| compound | symmetry | functional | net magnetic moment [μB per atom] |
|---|---|---|---|
| Mg4ZrN3 | R-3m | r2SCAN meta-GGA | 0.00 |
| Ga4OSe4 | P-3m1 | r2SCAN meta-GGA | 0.00 |